First-principles data

Task: estimate the HSE06 result for irarsite (IrAsS) (P213).
Answer: calculated E_g^dir 2.907 eV

Q: What does HSE06 give for beta-Ag2CdI4 (I-42m) (-2.4% biaxial strain in the (100) plane)?
A: The calculated E_g^dir is 2.926 eV, the E(ε) − E(0) is 2.125 meV per atom and the average in-plane normal stress (+ tensile, − compressive) is -0.365 GPa.

Q: What does PBEsol0+SOC give for Mg2Cd2STe3 (Pmm2)?
A: The calculated E_g^dir is 2.404 eV.

Task: estimate the evGW@r²SCAN result for BeZn2CdSe4 (P-42m).
Answer: calculated E_g^dir 3.037 eV